{"formula": "monoclinic Sb2SeTe2(010)", "sg": "C2/m, No. 12", "case": "6.3 Å thick", "xc": "PET-MAD-S 1.6+D3(BJ) (machine-learned potential)", "E_surf [J/m^2]": 0.4}
{"formula": "cubic CaMg3O4", "sg": "Pm-3m, No. 221", "xc": "MACE-MPA-0 (machine-learned potential)", "E_form [eV per atom]": -2.8}
{"formula": "monoclinic Nb2Mo2Se3S3", "sg": "Pm, No. 6", "xc": "GFN1-xTB (tight binding)", "N(E) within ~0.4 eV of EF [states/eV per atom]": 0.541, "VRH shear modulus G [GPa]": 39.78, "VRH Young's modulus [GPa]": 99.14, "maximum phonon frequency at Γ (simulation cell) [cm^-1]": 352.2, "mixing energy relative to NbMoSe3 and NbMoS3 in the P21/m structure [meV per atom]": -16.48, "Poisson's ratio νH in the Hill approximation": 0.246}
{"formula": "trigonal Al3As2Sb", "sg": "P3m1, No. 156", "case": "tin substituting for arsenic (SnAs) (site 1 of 2), substituted fraction x = 1/8", "xc": "PBE", "lattice parameter a [Å]": 4.186, "lattice parameter c [Å]": 10.38, "mean distance between the dopant and its 4 nearest neighbours [Å]": 2.637, "relative variation of the volume per atom [%]": 2.141}